HSE06+D3 run on SnSc6Te10 [R-3m], +1.5% biaxial strain in the (0001) plane finished: lattice strain Δd/d0 of the (0001) planes = -0.883 %
LAK run on Sr2CdZnO2Te2 [P3m1] finished: heat of formation = -1.76 eV/atom
r2SCAN+rVV10 run on ZrMo2SnS8 [P2/m], at 4 GPa finished: lattice parameter a = 5.921 angstrom, b lattice parameter = 3.428 angstrom, cell length c = 11.12 angstrom, crystallographic density Dx = 4.842 g/cm^3, average nearest-neighbour interatomic distance = 2.472 angstrom
MACE-MPA-0+D3(BJ) (machine-learned potential) run on CsRbLi2SnO4 [P-1, no. 2] finished: heat of formation = -1.87 eV/atom
HSE06+D3(BJ) run on CH8N4O4S [P-1], at 1.5 GPa (remark: doubtful) finished: electron effective mass = 4.32 mₑ
WC run on NaScAg2Cl6 [R3] (remark: doubtful: it includes the strain energy of another functional's geometry) finished: heat of formation = -1.39 eV/atom
r2SCAN+D3(BJ) run on Al2Te2ClBr [Cm] finished: heat of formation = -1.02 eV/atom
MS2 run on MgZrTe2 [P63/mmc, no. 194] (remark: doubtful: the gap is so narrow that the bands may be inverted) finished: electron effective mass = 0.58 mₑ
vdW-DF-cx run on In5GaP5As [P3m1] finished: heat of formation = -0.19 eV/atom
PET-OMAD-S (machine-learned potential) run on Y4SiPTe2 [Imma, no. 74] finished: heat of formation = -1.35 eV/atom
DFT-PBEsol run on Sc6In2BN [P4/mmm] finished: lowest ω_opt(Γ) (< 0 if imaginary) = 98.92 1/cm
hybrid DFT (HSE06) run on In2Ga3AlAs6 [C222] finished: average volume per atom = 24.6 A^3/atom